Computed values

- AuCuPd6Sn4 (space group P-3m1), (10-10) surface plane, slab thickness = 3.9 Å: HSEsol calculated band-gap energy 0.00 eV
- Mg2TaN3 (space group C2/c): hybrid DFT (HSE06) minimum interatomic distance 1.913 Å
- AuPd2Sn4 (space group R-3m), neutral tin vacancy defect (6-fold site), supercell of 28 atoms: DFT (PBEsol) electronic density of states near the Fermi level (within about 0.4 eV) 0.378 states/eV per atom
- Ba5Ag (space group P4/mmm), (101) surface, 8.1 Å film: DFT (r2SCAN) electronic density of states near the Fermi level (within about 0.2 eV) 1.890 states/eV per atom
- BHf (space group Cmcm), (001) surface plane, slab thickness = 11.2 Å: MACE-MPA-0 (machine-learned potential) surface energy 2.51 J m-2
- C2Hf2NZr (space group P3m1), (11-20) surface plane, slab thickness = 9.8 Å: MS-B86bl electronic density of states near the Fermi level (within about 0.2 eV) 0.293 states/eV per atom
- BaMg2Sb2 (space group C2/c), neutral Mg-on-Sb antisite, 40-atom cell, from the pure elements: hybrid DFT (HSE06) (remark: doubtful: it includes the strain energy of another functional's geometry) ΔEf 3.46 eV
- beta-Co2O7P2, (110) surface plane, slab thickness = 10.0 Å: hybrid DFT (HSE06) mean nearest-neighbour distance 1.619 Å, slab thickness between the outermost nuclei 9.083 Å, minimum interatomic distance 1.511 Å
- MgNi3 (space group P63/mmc), (0001) surface plane, slab thickness = 8.2 Å: DFT (r2SCAN) electronic density of states near the Fermi level (within about 0.2 eV) 0.806 states/eV per atom, spin polarization P close to the Fermi level -63.70 %, largest local magnetic moment (spin contribution) 0.606 Bohr magnetons, mL (most magnetic element) 0.040 Bohr magnetons
- AlCuNiZn (space group P4mm), (110) surface plane, slab thickness = 4.1 Å: DFT (PBEsol) electronic density of states near the Fermi level (within about 0.2 eV) 0.610 states/eV per atom
- KIn2ClBr2 (space group I4/mmm): DFT (PBEsol) average volume per atom 33.1 Å^3/atom
- CsNa2H3 (space group Immm): EV93 calculated largest energy gap near the Fermi level 3.711 eV, calculated energy gap between occupied and unoccupied states 3.711 eV
- CoGaMnNb, (110) film, with a thickness of about 10 Å: optB86b-vdW electronic density of states near the Fermi level (within about 0.2 eV) 0.667 states/eV per atom, spin polarization P close to the Fermi level -26.66 %, largest local magnetic moment (spin contribution) 3.012 Bohr magnetons
- In2Ga4As3Sb3 (space group P31m): DFT (PBEsol) B0 55 GPa
- Au2InTh, (110) film, ca. 12 Å thick, outermost gold exchanged for mercury: DFT (PBEsol) (remark: doubtful) electronic density of states near the Fermi level (within about 0.2 eV) 0.549 states/eV per atom
- ordered PbSe0.5Te0.5 (space group Imma): hybrid DFT (HSE06) (remark: doubtful: it includes the strain energy of another functional's geometry) formation energy per atom -0.52 eV atom⁻¹